DFT results

Q: What does r2SCAN+rVV10 give for K8Pb3ZnCl16 [C2/m, monoclinic]?
A: The E_form is -1.92 eV atom⁻¹.

Q: What does DFT-r2SCAN give for UGaGe2 [P4/mmm, tetragonal]?
A: The E_form is -0.37 eV atom⁻¹.

Task: estimate the DFT-PBEsol result for SrPt3Cu2 [P6/mmm, hexagonal].
Answer: E_form -0.49 eV atom⁻¹

Task: estimate the DFT-r2SCAN result for Ca2ScO3 [Immm, orthorhombic].
Answer: E_form -3.13 eV atom⁻¹

Q: What does r2SCAN0 give for Sr3CaO4 [Pm-3m, cubic]?
A: The E_form is -2.98 eV atom⁻¹.

Task: estimate the HSEsol result for Mg3CdZn12Te16 [I-4m2, tetragonal].
Answer: E_form -0.65 eV atom⁻¹

Q: What does DFT-r2SCAN give for Sr8Cr7MoO32 [P1, triclinic]?
A: The E_form is -2.57 eV atom⁻¹.

Q: What does optB86b-vdW give for Bi2SnSe4 [R-3m]?
A: The E_form is -0.41 eV atom⁻¹.

Task: estimate the DFT-r2SCAN result for TiTaC [P3m1, trigonal].
Answer: E_form -0.68 eV atom⁻¹

Task: estimate the DFT-r2SCAN result for Th2Cu2In [Cmmm, orthorhombic].
Answer: E_form -0.30 eV atom⁻¹

Task: estimate the HSE06+D3 result for In2GeS [I-42d, tetragonal].
Answer: E_form -0.26 eV atom⁻¹

Q: What does DFT-r2SCAN give for Zr3C2Bi [P63/mmc, hexagonal]?
A: The E_form is -0.86 eV atom⁻¹.